Calculated properties

## Sr2MgNpO6 [P2_1/c]
r²SCAN results
m_e* (6° from [100]): 18 mₑ
conduction-band effective mass at 6° from the normal to the (001) plane: 42 mₑ
effective mass of electrons along the crystallographic b axis: 50 mₑ

## Ba2CaSb2 [Ibam]
r2SCAN+rVV10 results
c-axis electron effective mass: 0.25 mₑ
effective mass of electrons along the crystallographic b axis: 0.37 mₑ
electron effective mass along a: 0.76 mₑ

## C14H11N3O2S [P-1]
r2SCAN+rVV10 results
electron effective mass along a: 2.0 mₑ

## ScNbIr2Sb2 [Pmn2_1]
r²SCAN results
c-axis electron effective mass: 0.45 mₑ
electron effective mass along a: 0.66 mₑ
effective mass of electrons along the crystallographic b axis: 1.1 mₑ

## Ba2Cu2PtO6 [R-3m]
r²SCAN results
m_e* in the ab plane: 2.6 mₑ
c-axis electron effective mass: 15 mₑ

## K4Y3BiO8 [R-3m]
r²SCAN results
m_e* in the ab plane: 1.6 mₑ
c-axis electron effective mass: 1.5 mₑ

## La3AcZr4O14 [R-3m]
r²SCAN results
m_e* in the ab plane: 1.2 mₑ
c-axis electron effective mass: 1.4 mₑ

## PtS2 [Pbca]
r2SCAN+rVV10 results
effective mass of electrons along the crystallographic b axis: 0.45 mₑ
electron effective mass along a: 0.63 mₑ
c-axis electron effective mass: 1.4 mₑ

## NiRhNbO6 [P4_2nm]
r2SCAN+U results
m_e* in the ab plane: 2.5 mₑ

## TiWO4 [P2/m]
r2SCAN+U results
effective mass of electrons along the crystallographic b axis: 1.3 mₑ
CB effective mass m_e* at 4° from the a* direction: 3.5 mₑ
electron effective mass in a direction tilted 4 degrees from the c axis: 45 mₑ

## orthorhombic BaSi2 [Pnma]
r²SCAN results
c-axis electron effective mass: 0.48 mₑ
effective mass of electrons along the crystallographic b axis: 0.54 mₑ
electron effective mass along a: 1.1 mₑ

## ordered Ba0.2Sr0.8S [Immm]
r2SCAN+rVV10 results
effective mass of electrons along the crystallographic b axis: 0.42 mₑ
electron effective mass along a: 0.43 mₑ
c-axis electron effective mass: 0.53 mₑ